First-principles data

The reaction Mo(CO)6 → Mo(CO)5* + CO at a full inhibitor layer of HCOOH (bound by HCOOH + OH* → CHO2* + H2O; 4.1 per nm²), less one molecule per cell, on amorphous SiO2 with 4.1 OH per nm² (1.45 nm² cell, gas at 10 Pa) was studied in transition-state theory on ωB97M-V//r2SCAN+rVV10 (remark: not checked against measurements; one patch of a glass that a learned potential made; the slab has a lower form; with estimated vibrations), where its log₁₀ of the net reaction rate per surface site (s⁻¹) at 150 °C, side reactions ignored equals -10.6, its log₁₀ of the net reaction rate per surface site (s⁻¹) at 250 °C, side reactions ignored equals -8.5 and its log₁₀ of the net reaction rate per surface site (s⁻¹) at 350 °C, side reactions ignored equals -7.0.
Within transition-state theory on r2SCAN+rVV10, the reaction N-H* + Ru(C6H6)(chd) → N-Ru(chd)(C6H6·H)* (Ru(C6H6)(chd) = (benzene)(1,3-cyclohexadiene)ruthenium) on a-Si3N4 with 4.3 NH2/nm² and 4.3 NH/nm² (at a gas pressure of 10 Pa, in a 1.16 nm² simulation cell) (remark: this method missed its lab check on sticking probabilities; a lower path may exist; its edge-sharing tetrahedra may be unusually reactive; one patch of a glass that a learned potential made; the product can fall back, so it assumes a further step that takes 1 s; the slab has a lower form; with estimated vibrations) is found to have a log₁₀ of the net reaction rate per surface site (s⁻¹) at 150 °C, side reactions ignored of -23.1, a log₁₀ of the net reaction rate per surface site (s⁻¹) at 250 °C, side reactions ignored of -21.7, a log₁₀ of the net reaction rate per surface site (s⁻¹) at 350 °C, side reactions ignored of -20.6 and a log₁₀ of the net reaction rate per surface site (s⁻¹) at 450 °C, side reactions ignored of -19.9.
The reaction [C4H12NSi]* + Hf(NMe2)4 → NMe2* + [C4H12NSi]Hf(NMe2)3* (Hf(NMe2)4 = tetrakis(dimethylamido)hafnium) at a full inhibitor layer of bis(dimethylamino)dimethylsilane (bound by SiMe2(NMe2)2 → SiC4H12N* + C2H6N*; 1.3 per nm²) on clean W(110) (at a gas pressure of 10 Pa, in a 1.48 nm² simulation cell) was studied in transition-state theory on optB88-vdW//r2SCAN+rVV10 (remark: not checked against measurements; from a constrained structure, not a true saddle; the final products' energy is unknown; with estimated vibrations), where its log₁₀ of the net reaction rate per surface site (s⁻¹) at 150 °C, side reactions ignored equals -33.3, its log₁₀ of the net reaction rate per surface site (s⁻¹) at 250 °C, side reactions ignored equals -28.3 and its log₁₀ of the net reaction rate per surface site (s⁻¹) at 350 °C, side reactions ignored equals -24.8.
The reaction O-H* + Ru(tmm)(CO)3 → O-Ru(CO)3(tmm·H)* (Ru(tmm)(CO)3 = tricarbonyl(trimethylenemethane)ruthenium) at a full inhibitor layer of 3-hexyne (bound by hexyne + H* → C6H11*; 3.0 per nm²), less one molecule per cell, on hydroxylated (-111) surface of monoclinic ZrO2, with 4.5 bridging OH groups per nm² (at a gas pressure of 10 Pa, in a 1.33 nm² simulation cell) was studied in transition-state theory on HSE06-D3(BJ)//r2SCAN+rVV10 (remark: not checked against measurements; the product can fall back, so it assumes a further step that takes 1 s; the reference layer relaxed to a lower form; with estimated vibrations), where its log₁₀ of the net reaction rate per surface site (s⁻¹) at 150 °C, side reactions ignored equals -11.8, its log₁₀ of the net reaction rate per surface site (s⁻¹) at 250 °C, side reactions ignored equals -11.3 and its log₁₀ of the net reaction rate per surface site (s⁻¹) at 350 °C, side reactions ignored equals -11.6.
The reaction EtI → I* + C2H5* (EtI = iodoethane) on amorphous HfO2 with 6.7 OH/nm² (at a gas pressure of 10 Pa, in a 1.19 nm² simulation cell) was studied in transition-state theory on HSE06-D3(BJ)//r2SCAN+rVV10 (remark: r2SCAN+rVV10 missed its lab check on sticking probabilities; one patch of a glass that a learned potential made; the product can fall back, so it assumes a further step that takes 1 s; with estimated vibrations), where its log₁₀ of the net reaction rate per surface site (s⁻¹) at 150 °C, side reactions ignored equals -3.3, its log₁₀ of the net reaction rate per surface site (s⁻¹) at 250 °C, side reactions ignored equals -2.5, its log₁₀ of the net reaction rate per surface site (s⁻¹) at 350 °C, side reactions ignored equals -2.0 and its log₁₀ of the net reaction rate per surface site (s⁻¹) at 450 °C, side reactions ignored equals -2.0.
Within transition-state theory on optB88-vdW//r2SCAN+rVV10, the reaction O-H* + Hf(NMe2)4 → O-Hf(NMe2)3* + HNMe2 (with further changes of bonds; Hf(NMe2)4 = tetrakis(dimethylamido)hafnium) on amorphous Si2N2O surface model with NH2, OH and NH groups at respective areal densities of 1.7, 3.4 and 3.4 nm⁻² (at a gas pressure of 10 Pa, in a 1.18 nm² simulation cell) (remark: r2SCAN+rVV10 missed its lab check on sticking probabilities; crowded by its periodic images; its edge-sharing tetrahedra may be unusually reactive; one patch of a glass that a learned potential made; other bonds change too; the adsorbed molecule has a nearly broken bond; the slab has a lower form; with estimated vibrations) is found to have a log₁₀ of the net reaction rate per surface site (s⁻¹) at 150 °C, side reactions ignored of 4.1, a log₁₀ of the net reaction rate per surface site (s⁻¹) at 250 °C, side reactions ignored of 3.2, a log₁₀ of the net reaction rate per surface site (s⁻¹) at 350 °C, side reactions ignored of 1.2 and a log₁₀ of the net reaction rate per surface site (s⁻¹) at 450 °C, side reactions ignored of -0.2.
The reaction Si-H* + HfCl4 → Si-Cl* + HfHCl3 at a full inhibitor layer of butylphosphonic acid (bound by BuPO3H2 + H* → PC4H10O3* + H2; 5.1 per nm²) on Si(100)-(2×1):H with one H per dimer atom (at a gas pressure of 10 Pa, in a 1.18 nm² simulation cell) was studied in transition-state theory on optB88-vdW//r2SCAN+rVV10 (remark: not checked against measurements; no saddle was found; the products lie above the transition state; with estimated vibrations), where its log₁₀ of the net reaction rate per surface site (s⁻¹) at 150 °C, side reactions ignored equals -23.5, its log₁₀ of the net reaction rate per surface site (s⁻¹) at 250 °C, side reactions ignored equals -18.1 and its log₁₀ of the net reaction rate per surface site (s⁻¹) at 350 °C, side reactions ignored equals -14.4.
Within transition-state theory on optB88-vdW//r2SCAN+rVV10, the reaction [C6H6N]* + TaCl5 → Cl* + [C6H6N]TaCl4 at a full inhibitor layer of aniline (bound by aniline → C6H6N* + ½ H2; 5.4 per nm²) on clean Cu(111) (at a gas pressure of 10 Pa, in a 1.48 nm² simulation cell) (remark: not checked against measurements; a lower path may exist; an inhibitor lifts off the surface, over an unknown barrier; from a constrained structure, not a true saddle; the final products' energy is unknown; the top may be a constrained point on the way into the layer; with estimated vibrations) is found to have a log₁₀ of the net reaction rate per surface site (s⁻¹) at 250 °C, side reactions ignored of -57.8, a log₁₀ of the net reaction rate per surface site (s⁻¹) at 400 °C, side reactions ignored of -45.0 and a log₁₀ of the net reaction rate per surface site (s⁻¹) at 550 °C, side reactions ignored of -36.8.
Within transition-state theory on optB88-vdW//r2SCAN+rVV10, the reaction Mo(CO)6 → Mo(CO)5* + CO* at a full inhibitor layer of butylphosphonic acid (bound by BuPO3H2 → PC4H10O3* + ½ H2; 5.9 per nm²) on clean Mo(110) (at a gas pressure of 10 Pa, in a 1.54 nm² simulation cell) (remark: not checked against measurements; a surface atom is drawn up, over an unknown barrier; from a constrained structure, not a true saddle; its electronic state is in doubt; the final products' energy is unknown; the inhibitors move aside, over an unknown barrier; with estimated vibrations) is found to have a log₁₀ of the net reaction rate per surface site (s⁻¹) at 150 °C, side reactions ignored of -86.4, a log₁₀ of the net reaction rate per surface site (s⁻¹) at 250 °C, side reactions ignored of -70.6 and a log₁₀ of the net reaction rate per surface site (s⁻¹) at 350 °C, side reactions ignored of -59.8.
Within transition-state theory on r2SCAN+rVV10, the reaction Ru(EtCp)2 → C14H17Ru* + H* (by C-H scission, on the surface's metal atoms; Ru(EtCp)2 = bis(ethylcyclopentadienyl)ruthenium) at a full inhibitor layer of butanal (bound by butanal → C4H7O* + ½ H2; 5.6 per nm²) on bare TiN(100) surface (at a gas pressure of 10 Pa, in a 1.78 nm² simulation cell) (remark: not checked against measurements; a higher saddle may lie on the way; an unconfirmed saddle; assumes that the H is carried off; with estimated vibrations) is found to have a log₁₀ of the net reaction rate per surface site (s⁻¹) at 150 °C, side reactions ignored of -28.3, a log₁₀ of the net reaction rate per surface site (s⁻¹) at 250 °C, side reactions ignored of -23.1 and a log₁₀ of the net reaction rate per surface site (s⁻¹) at 350 °C, side reactions ignored of -19.5.
The reaction [C5H7O2]* + Mo(PhEt)2 → [C5H7O2]Mo(PhEt)* + PhEt (Mo(PhEt)2 = bis(ethylbenzene)molybdenum) at a full inhibitor layer of acetylacetone (enol) (bound by Hacac + OH* → C5H7O2* + H2O; 3.6 per nm²) on amorphous Al2O3 with 7.2 OH/nm² (at a gas pressure of 10 Pa, in a 1.11 nm² simulation cell) was studied in transition-state theory on rev-vdW-DF2//r2SCAN+rVV10 (remark: not checked against measurements; crowded by its periodic images; from a constrained structure, not a true saddle; one patch of a glass that a learned potential made; the slab has a lower form; the top may be a constrained point on the way into the layer; the true top may be higher; with estimated vibrations), where its log₁₀ of the net reaction rate per surface site (s⁻¹) at 150 °C, side reactions ignored equals -23.6, its log₁₀ of the net reaction rate per surface site (s⁻¹) at 250 °C, side reactions ignored equals -19.5 and its log₁₀ of the net reaction rate per surface site (s⁻¹) at 350 °C, side reactions ignored equals -16.8.
Within transition-state theory on optB88-vdW//r2SCAN+rVV10, the reaction RuO4 → RuO3* + O* at a full inhibitor layer of butylphosphonic acid (bound by BuPO3H2 → PC4H10O3* + ½ H2; 5.7 per nm²), less one molecule per cell, on bare Ru(0001) (1.57 nm² cell, gas at 10 Pa) (remark: not checked against measurements; from a constrained structure, not a true saddle; other bonds change too; the adsorbed precursor is ionized, so this holds only at about one per cell; the rate leaves out the wait in a deeper state, so may be far too fast; the reference layer relaxed to a lower form; the top may be a constrained point on the way into the layer; with estimated vibrations) is found to have a log₁₀ of the net reaction rate per surface site (s⁻¹) at 150 °C, side reactions ignored of 4.3, a log₁₀ of the net reaction rate per surface site (s⁻¹) at 250 °C, side reactions ignored of 4.3 and a log₁₀ of the net reaction rate per surface site (s⁻¹) at 350 °C, side reactions ignored of 4.2.